Calculated properties

* [CeCl(OH)(H2O)6]²⁺ in aqueous solution, triangular dodecahedral, 2S+1 = 1: ωB97M-V/SMD//B3LYP-D4 with no outer waters Wiberg index for the cerium–chlorine bond 0.91, WBI(Ce–OH) 1.37, smallest Wiberg bond order among the Ce–OH2 bonds 0.35, highest WBI among the Ce–H2O bonds 0.38